{"compound": "monoclinic Co3IrTe8", "space_group": "C2/m", "method": "r²SCAN+rVV10", "reflectance (450 nm) [%]": 51, "reflectance (550 nm) [%]": 53, "reflectance (633 nm) [%]": 51, "reflectance (650 nm) [%]": 50}
{"compound": "rhombohedral LaCuAu4Ga2", "space_group": "R-3m", "method": "r2SCAN meta-GGA", "reflectance (450 nm) [%]": 52, "reflectance (550 nm) [%]": 64, "reflectance (633 nm) [%]": 69, "reflectance (650 nm) [%]": 71}
{"compound": "rhombohedral Ag2Au3F6", "space_group": "R-3c", "method": "r2SCAN meta-GGA", "reflectance (450 nm) [%]": 19, "reflectance (550 nm) [%]": 16, "reflectance (633 nm) [%]": 13, "reflectance (650 nm) [%]": 12}
{"compound": "Ti2Cu3Al", "space_group": "P63/mmc", "method": "r2SCAN meta-GGA", "reflectance (450 nm) [%]": 55, "reflectance (550 nm) [%]": 57, "reflectance (633 nm) [%]": 58, "reflectance (650 nm) [%]": 59}